- interstitial hydrogen in amorphous indium aluminum zinc oxide (In:Al:Zn = 3:1:2), realization no. 6 of the 154-atom cell, electron chemical potential at the CBM, atomic reference ½H2: HSE06 (relaxed in HSE06) (remark: a learned potential made the glass; not checked against measurements) min. E_f over sites (charge state +1) -0.94 eV, defect formation energy at the lowest-energy site (q = -1, only the hydride counted for q = -1) 0.67 eV